Sc3VO6 in Ia-3, No. 206 was studied in r2SCAN+rVV10, where its bulk modulus B0 equals 190 GPa.